{"compound": "wurtzite ZnO", "space_group": "P6_3mc", "system": "Cu_Zn–F_O pair, charge +1, spin 1/2, about Cs symmetry, nucleus: Cu with 3 O at 1.87 to 1.90 Å, part of the defect and with the most spin", "method": "hybrid DFT (HSE06)", "remark": "transition-metal guests' couplings missed their lab check; much of the isotropic part may be the PAW potential's error; the orbital term is left out, and may be large", "⁶³Cu principal hyperfine coupling constant (smallest in magnitude) [MHz]": 16.5, "intermediate-magnitude principal value of the ⁶³Cu hyperfine tensor [MHz]": 59.7, "⁶³Cu principal hyperfine coupling constant (largest in magnitude) [MHz]": -804, "⁶³Cu Fermi contact term due to core polarisation [MHz]": -230}
{"compound": "quartz-type GeO2", "system": "Ru_Ge", "method": "hybrid DFT (HSE06)", "nearest-neighbour Ru–O distance, charge state 0 [Å]": 1.81, "ruthenium displacement from the lattice site in the 0 charge state [Å]": 0.30, "nearest-neighbour Ru–O distance, charge state -1 [Å]": 1.92, "ruthenium displacement from the lattice site in the -1 charge state [Å]": 0.40, "nearest-neighbour Ru–O distance, charge state -2 [Å]": 1.79, "ruthenium displacement from the lattice site in the -2 charge state [Å]": 0.71}